LDA run on α-Sr2CrO4 finished: N(E) within ~0.4 eV of E_F = 0.353 states/eV per atom, spin polarisation in the vicinity of the Fermi level = 85.00 %, maximum spin magnetic moment on a single atom = 1.649 μB
HSE06 run on (110) La3AuS6 surface (P-1), 10.7 Å film (remark: doubtful: the cells may differ in a second way, such as a distortion that only some of them made, so their differences needn't come from the stated change) finished: CBM depth below vacuum = 4.33 eV